Calculated properties

Within DFT (PBE), SnCO4 (C2, monoclinic) is found to have an average distance from the Sn site to its 4 nearest neighbors of 1.989 angstrom. ZnIn4SnN6 (Cm, monoclinic) was studied in DFT (PBE), where its average distance from the Sn site to its 4 nearest neighbors equals 2.099 angstrom. Sn2InAl3O8 (Cm, monoclinic) was studied in DFT (PBEsol), where its average distance from the Sn site to its 4 nearest neighbors equals 2.378 angstrom.